Computed values

r2SCAN+rVV10+SOC run on ZrSeTe in C2/m finished: density of states within about 0.2 eV of the Fermi level = 0.111 states/eV per atom
HSEsol run on Sc₂GeTe in R3m finished: density of states within about 0.2 eV of the Fermi level = 0.123 states/eV per atom
DFT-r2SCAN run on AgCu5 in P4/mmm finished: density of states within about 0.2 eV of the Fermi level = 0.286 states/eV per atom, Drude plasma energy (mean over directions) = 8.736 eV, Drude plasma energy (in the basal plane) = 8.780 eV, Drude plasma energy (along c) = 8.647 eV, resistivity times mean free path, ρλ (mean over directions) = 7.364 10⁻¹⁶ Ω m², resistivity times mean free path, ρλ (in the basal plane) = 7.148 10⁻¹⁶ Ω m²
optB88-vdW run on RuGe₂ in C2/m, external pressure of 10 GPa finished: density of states within about 0.2 eV of the Fermi level = 0.205 states/eV per atom
DFT-PBEsol run on ZrNbMo₄ in P3̄m1, at the lattice parameters of WNbMo₄ finished: density of states within about 0.2 eV of the Fermi level = 0.605 states/eV per atom
MS-PBEl run on L12 TiPt₃ finished: density of states within about 0.2 eV of the Fermi level = 0.334 states/eV per atom, mean Fermi velocity = 3.034 10⁵ m/s
TM run on SrAg₂PbS₄ in I4̄2m, [100] axis strained uniaxially by +0.75% finished: density of states within about 0.2 eV of the Fermi level = 0.569 states/eV per atom
HISS run on Mn2OsSi in F-43m (remark: not the ground state) finished: density of states within about 0.2 eV of the Fermi level = 0.149 states/eV per atom, spin polarisation near the Fermi level = 93.24 %, shear modulus (Hill average) = 71.01 GPa, Young's modulus (Hill average) = 189.4 GPa, elastic constant C11 = 231.7 GPa, elastic constant C12 = 168.8 GPa
MS2 run on TaCu₂Al in P4/mmm finished: density of states within about 0.2 eV of the Fermi level = 0.480 states/eV per atom, mean Fermi velocity = 5.988 10⁵ m/s
PBEsol+SOC run on vanadium disulfide (VS₂) in P4₂/mnm finished: density of states within about 0.2 eV of the Fermi level = 0.775 states/eV per atom
rev-vdW-DF2+U run on ErFe₂Si₂ in I4/mmm, biaxially strained by +2% in the (001) plane, cell otherwise fixed (remark: doubtful) finished: density of states within about 0.2 eV of the Fermi level = 0.964 states/eV per atom
r2SCAN+SOC run on Zr₄PtGa in I422 finished: density of states within about 0.2 eV of the Fermi level = 0.909 states/eV per atom
DFT-r2SCAN run on AgNb₂B₆ in P6/mmm finished: density of states within about 0.2 eV of the Fermi level = 0.309 states/eV per atom
MS0 run on dicalcium cuprate (Ca₂CuO₃) in Immm finished: density of states within about 0.2 eV of the Fermi level = 0.113 states/eV per atom
DFT (LDA) run on Ba₂IrNiO₆ in Fm3̄m, +2% (001) biaxial strain finished: density of states within about 0.2 eV of the Fermi level = 0.629 states/eV per atom, spin polarisation near the Fermi level = 21.84 %, largest spin moment on one atom = 1.543 μB
DFT (LDA) run on KRhF6 in R-3, at 5 GPa finished: density of states within about 0.2 eV of the Fermi level = 0.704 states/eV per atom, spin polarisation near the Fermi level = -98.21 %, largest spin moment on one atom = 1.090 μB
WC run on RuNiCuAl₃ in P4mm finished: density of states within about 0.2 eV of the Fermi level = 0.378 states/eV per atom
DFT-HSE06 run on In2CoNiSb2 in R3m, +1% biaxial strain in the (10-10) plane, other dimensions held finished: density of states within about 0.2 eV of the Fermi level = 0.232 states/eV per atom, energy relative to the unstrained cell = 2.731 meV/atom, mean in-plane stress, positive in tension = 2.146 GPa
optB86b-vdW run on AuAgPb₄ in P4/mmm finished: density of states within about 0.2 eV of the Fermi level = 0.605 states/eV per atom
DFT-r2SCAN run on Sn₃Si₄C₃ in R3m, biaxially strained by +3% in the (0001) plane, cell otherwise fixed (remark: doubtful) finished: density of states within about 0.2 eV of the Fermi level = 0.098 states/eV per atom, energy relative to the unstrained cell = 19.25 meV/atom
HSE12 run on Ba₅In in P4/mmm, +1.2% (100) biaxial strain finished: density of states within about 0.2 eV of the Fermi level = 1.039 states/eV per atom, energy relative to the unstrained cell = 1.351 meV/atom, mean in-plane stress, positive in tension = 0.303 GPa
TASK run on Y₃Fe₂In in P4/mmm finished: density of states within about 0.2 eV of the Fermi level = 1.083 states/eV per atom, spin polarisation near the Fermi level = -54.98 %, largest spin moment on one atom = 2.748 μB
HISS+SOC run on LiCaRuGa₃ in R3m, -1.5% (0001) biaxial strain finished: density of states within about 0.2 eV of the Fermi level = 0.364 states/eV per atom, energy relative to the unstrained cell = 3.746 meV/atom, mean in-plane stress, positive in tension = -2.407 GPa
WC run on SrMgZnAl₂ in I4̄m2 finished: density of states within about 0.2 eV of the Fermi level = 0.454 states/eV per atom
DFT-PBEsol run on AgSbSn in Amm2 finished: density of states within about 0.2 eV of the Fermi level = 0.377 states/eV per atom, mean Fermi velocity = 9.652 10⁵ m/s, Drude plasma energy (mean over directions) = 7.204 eV, resistivity times mean free path, ρλ (mean over directions) = 11.02 10⁻¹⁶ Ω m²
r2SCAN+SOC run on YbHgSn in P63mc, -1% biaxial strain in the (0001) plane (remark: doubtful) finished: density of states within about 0.2 eV of the Fermi level = 2.463 states/eV per atom
DFT-HSE06 run on Fe₂AlSi in P4/mmm finished: density of states within about 0.2 eV of the Fermi level = 0.262 states/eV per atom, mean Fermi velocity = 6.258 10⁵ m/s, shear modulus (Hill average) = 160.0 GPa, Young's modulus (Hill average) = 392.5 GPa, elastic constant C11 = 471.7 GPa, elastic constant C12 = 127.1 GPa
DFT (LDA) run on Sc₄Au₃In in R3̄m, external pressure of 4.5 GPa finished: density of states within about 0.2 eV of the Fermi level = 0.797 states/eV per atom
optPBE-vdW run on ScZrRuCo in P4mm, +2.4% (100) biaxial strain finished: density of states within about 0.2 eV of the Fermi level = 0.473 states/eV per atom, mean Fermi velocity = 3.175 10⁵ m/s, energy relative to the unstrained cell = 17.33 meV/atom, mean in-plane stress, positive in tension = 6.756 GPa
HISS run on LaCuAs in P6₃/mmc finished: density of states within about 0.2 eV of the Fermi level = 0.668 states/eV per atom, shear modulus (Hill average) = 61.72 GPa, Young's modulus (Hill average) = 151.4 GPa, elastic constant C11 = 192.3 GPa, elastic constant C12 = 57.02 GPa, elastic constant C13 = 51.48 GPa
HSEsol run on TaInS₂ in P6̄m2, [0001] axis strained uniaxially by +2.4% finished: density of states within about 0.2 eV of the Fermi level = 0.314 states/eV per atom, mean Fermi velocity = 5.415 10⁵ m/s
DFT-HSE06 run on WAlS₄ in Cmmm finished: density of states within about 0.2 eV of the Fermi level = 0.434 states/eV per atom